Calculated properties

Formula, Space group, Functional, Remark, Mixing energy relative to Hf3In and Hf3Pb in the P63/mmc structure [meV atom⁻¹]
Hf6InPb, P-6m2, LDA, doubtful: the cell and its end members may not have kept one structure, -3.832